Q: What does GGA-PBEsol give for Cu at infinite dilution in Ti$_2$Hf$_4$C$_2$N$_3$ (C2/m)?
A: The enthalpy of dissolution per Cu atom is 2.11 eV, the heat of solution of copper at its solubility limit is 2.30 eV, the misfit volume of Cu is 8.5 Å³ and the heat of solution at saturation minus that from the element is 0.18 eV.

Task: estimate the r²SCAN result for Cu at infinite dilution in Ti$_3$B$_4$ (Immm).
Answer: enthalpy of dissolution per Cu atom 1.95 eV, heat of solution of copper at its solubility limit 2.07 eV, misfit volume of Cu 9.0 Å³ and heat of solution at saturation minus that from the element 0.12 eV